Q: What does r2SCAN meta-GGA give for an O atom (bonded to 1 In, 1 Ga and 1 Zn; 2.90 Å from the defect) at an O vacancy holding one H (charge +1; as H on metal; the missing O was bonded to 2 In, 1 Ga and 1 Zn; nearest metals Ga at 1.8 Å, Zn at 2.0 Å, In at 2.5 Å, In at 3.1 Å and In at 3.7 Å) in a-InGaZnO4 at a low density of 5.24 g/cm³ (remark: such values missed their lab check; a learned potential made the glass)?
A: The electric quadrupole coupling constant C_Q of the O-17 nucleus is 5.23 MHz and the quadrupolar asymmetry is 0.36.